{"formula": "gaseous Hf(NMe2)", "case": "name: (dimethylamido)hafnium", "xc": "binary-encounter-Bethe (BEB) theory on G0W0 levels//ωB97X-D3(BJ)", "remark": "not checked against measurements", "total electron-impact ionization cross section at 50 eV [Å²]": 15.8, "total electron-impact ionization cross section at 70 eV [Å²]": 15.8, "total electron-impact ionization cross section at 100 eV [Å²]": 14.8, "total electron-impact ionization cross section at 200 eV [Å²]": 11.2, "total electron-impact ionization cross section at 500 eV [Å²]": 6.40, "total electron-impact ionization cross section at 1000 eV [Å²]": 3.84}